Computed values

r²SCAN predicts that tetragonal Hf₇ZrO₁₆ in I4̄m2 has a modulus of rigidity of 64.2 GPa, a Young's modulus E of 174 GPa, a Poisson ratio (ν) of 0.35, a density ρ of 9.94 g/cm³, a hydrostatic bulk modulus of 192 GPa and a universal anisotropy of 7.4.
r2SCAN+rVV10 gives tetragonal Cs₂GaBr₅ in I4mm an average Cs Bader charge of 0.86 e, an average Ga Bader charge of 1.41 e and an average Br Bader charge of -0.62 e.
r²SCAN gives orthorhombic Sc₆Ga₂Al in Immm a spectral width of the hyperbolic regime of 0.00 eV and an average interband ε₂ between 800 and 2500 nm of 40.
r2SCAN+rVV10 gives monoclinic K₂Ce₃S₆ in C2/m a net spin moment of 0.18 μB/atom.